Compound	Case	Functional	Remark	Result
BPSG oxide with atomic ratios B/Si = 3/14 and P/Si = 2/14 (simulation cell Si28B6P4O75)	reaction P=O + H2 → P(H)-OH of one molecule with one P=O bond, at one 1.45 Å bond picked as typical, with the attacked P bonded to O at 1.45, O at 1.57, O at 1.57 and O at 1.58 Å, and the double bond's O to 1 P, at the transition state	r2SCAN+rVV10	the glass is a bond-switching model	imaginary wavenumber with the rest of the glass held still 1470 cm-1; distance from the attacked P to the double bond's O 1.55 Å; distance from the attacked P to the molecule's attacking H 1.86 Å; distance from the molecule's attacking H to the transferred H 1.11 Å; distance from the double bond's O to the transferred H 1.18 Å
monoclinic gallium(III) oxide	Va_O–Zn_Ga center, charge 0, spin 1/2, on the O site with 3 Ga at a mean 1.91 Å and the Ga site with 6 O at a mean 2.00 Å, about C1 symmetry, nucleus: Ga with 3 O at 1.84 to 1.88 Å, with the most spin	r2SCAN on HSE06 geometries	this charge is never the stable one	quadrupole coupling eQVzz/h of ⁶⁹Ga 18.0 MHz; net spin on the atom (in its Voronoi cell) 0.453 electrons